{"formula": "ZrS2", "case": "Se(S) in a sheet, 5.56% Se", "xc": "LDA", "ionisation energy [eV]": 6.47}